hexagonal AlCrTi$_4$N$_2$ (P$\bar{6}$m2) was studied in LDA (remark: doubtful: the run may have ended in a false, metastable or unconverged electronic or spin state), where its average DOS within approximately ±0.4 eV of the Fermi level equals 0.920 states/eV per atom and its maximum spin magnetic moment on a single atom equals 0.000 μ_B.